SF6 on bare θ-phase TaN(0001) terminating in Ta, coverage 1.12 per nm², reacted: split into SF (on Ta) and 5 × F (on Ta), 5 S-F bonds opened; rev-vdW-DF2 (remark: the same calculation in r2SCAN+rVV10 missed its lab check; the surface is metastable, as it has a lower form; other products may be lower); adsorption energy with surface reaction, referenced to the gas-phase molecule (exothermic negative) -16.74 eV